Calculated properties

When Fe2PtNi (Pmmm) is calculated with PBEsol, the net moment is 1.58 μB/atom.

We ran PBEsol on orthorhombic Pd2CuAgNi2 (Amm2) (remark: doubtful) and found that its net moment is 0.26 μB/atom.

We ran PBE+U on rhombohedral Mn2Sb3V3O14 (R-3m) and found that its net moment is 0.46 μB/atom.

When monoclinic NiPS3 (C2/m) (+1.5% equibiaxial strain in (001)) is calculated with LDA+U, the net moment is 0.00 μB/atom.

We ran PBE on rhombohedral Al2Ag2Co (R-3m) (ferromagnetic (11-20) sheets with alternating magnetization) and found that its net moment is 0.00 μB/atom.

When orthorhombic CrW2S6O3 (Cmmm) is calculated with HSE06, the net moment is 0.24 μB/atom.

We ran PBEsol on trigonal Mn2ScSb2 (P-3m1) (ε_biax = +2.4% in the (0001) plane, all other strains zero) and found that its net moment is 0.00 μB/atom.

When tetragonal CuRh2 (I4/mcm) (+0.5% equibiaxial strain in (100)) is calculated with WC, the net moment is 0.53 μB/atom.